First-principles data

PBEsol with a finer k-mesh on r2SCAN+rVV10 geometries run on a shorted capacitor of polar (Pca21) Hf0.5Zr0.5O2 (001) between IrAl(110) electrodes, 8 cation planes thick, ordered alloy, CsCl-type IrAl strained to fit the film, abrupt single-domain model, polarization counted from cubic fluorite (remark: the same calculation in r2SCAN+rVV10 missed its lab check; includes any change in the interface's bonding) finished: change in the electron barrier on polarization switching (pointing away from the electrode minus toward it) = -0.24 eV